First-principles data

compound & space group & functional & result \\
\hline
B6P & R-3m & r2SCAN & band gap's slope at 300 K (by thermal expansion) -0.02 meV/K; band gap's zero point shift (by thermal expansion) -18 meV; band gap's shift at 300 K (by thermal expansion) -20 meV \\
AgCd2InS4 & I-42m & r2SCAN & band gap's slope at 300 K (by thermal expansion) -0.03 meV/K; band gap's zero point shift (by thermal expansion) -9 meV; band gap's shift at 300 K (by thermal expansion) -12 meV \\
alpha-MgSO₄ & - & r2SCAN & band gap's slope at 300 K (by thermal expansion) -0.22 meV/K; band gap's zero point shift (by thermal expansion) -67 meV; band gap's shift at 300 K (by thermal expansion) -106 meV \\
Sc₄C₃ & No. 220 & r2SCAN & band gap's slope at 300 K (by vibrations at a fixed lattice) -0.03 meV/K; band gap's zero point shift (by vibrations at a fixed lattice) -48 meV; band gap's shift at 300 K (by vibrations at a fixed lattice) -49 meV \\
BeAs2 & C2/c & r2SCAN & band gap's slope at 300 K (by vibrations at a fixed lattice) -0.22 meV/K; band gap's zero point shift (by vibrations at a fixed lattice) -57 meV; band gap's shift at 300 K (by vibrations at a fixed lattice) -96 meV \\
BaSi4O9 & P-6c2 & r2SCAN & band gap's slope at 300 K (by thermal expansion) -0.12 meV/K; band gap's zero point shift (by thermal expansion) -41 meV; band gap's shift at 300 K (by thermal expansion) -63 meV \\
In₃AlAs₄ & No. 215 & r2SCAN & band gap's slope at 300 K -0.32 meV/K; band gap's zero point shift -55 meV; band gap's shift at 300 K -120 meV; band gap's change from 0 to 300 K -65 meV; mean electronic permittivity 11.00 \\
Zn₈TeSe₇ & No. 216 & r2SCAN & band gap's slope at 300 K (by vibrations at a fixed lattice) -0.31 meV/K; band gap's zero point shift (by vibrations at a fixed lattice) -60 meV; band gap's shift at 300 K (by vibrations at a fixed lattice) -130 meV \\
rutile MgF2 & P42/mnm & r2SCAN & band gap's slope at 300 K (by vibrations at a fixed lattice) -1.03 meV/K; band gap's zero point shift (by vibrations at a fixed lattice) -810 meV; band gap's shift at 300 K (by vibrations at a fixed lattice) -954 meV \\
Ca₂SnO₄ & No. 55 & r2SCAN & band gap's slope at 300 K (by thermal expansion) -0.19 meV/K; band gap's zero point shift (by thermal expansion) -50 meV; band gap's shift at 300 K (by thermal expansion) -81 meV \\
LiAlMo2O8 & P-1 & r2SCAN & band gap's slope at 300 K (by vibrations at a fixed lattice) -1.55 meV/K; band gap's zero point shift (by vibrations at a fixed lattice) -943 meV; band gap's shift at 300 K (by vibrations at a fixed lattice) -1257 meV \\
CuBS2 & I-42d & r2SCAN & band gap's slope at 300 K (by vibrations at a fixed lattice) -0.14 meV/K; band gap's zero point shift (by vibrations at a fixed lattice) -93 meV; band gap's shift at 300 K (by vibrations at a fixed lattice) -111 meV \\
Mg₃CdTe₄ & No. 115 & r2SCAN & band gap's slope at 300 K (by thermal expansion) -0.11 meV/K; band gap's zero point shift (by thermal expansion) -19 meV; band gap's shift at 300 K (by thermal expansion) -38 meV \\
orthorhombic perovskite YGaO₃ & - & r2SCAN & band gap's slope at 300 K -0.97 meV/K; band gap's zero point shift -569 meV; band gap's shift at 300 K -718 meV; band gap's change from 0 to 300 K -149 meV; mean electronic permittivity 4.20 \\
BeSnP2 & I-42d & r2SCAN & band gap's slope at 300 K (by thermal expansion) 0.02 meV/K; band gap's zero point shift (by thermal expansion) 13 meV; band gap's shift at 300 K (by thermal expansion) 14 meV \\
zinc-blende BeS & - & r2SCAN & band gap's slope at 300 K (by vibrations at a fixed lattice) -0.32 meV/K; band gap's zero point shift (by vibrations at a fixed lattice) -208 meV; band gap's shift at 300 K (by vibrations at a fixed lattice) -255 meV \\